Computed values

Compound & System & Theory & Remark & Quadrupole coupling C_Q of ¹⁷O [MHz] \\
\hline
low-density a-InGaZnO$_4$ (ρ = 4.75 g/cm³) & O atom (bonded to 3 In and 1 Zn at 2.05 to 2.61 Å), sample 8, generated by quenching, no defect introduced & HSE06 on r2SCAN geometries & such values missed their lab check; a learned potential made the glass & -3.02 \\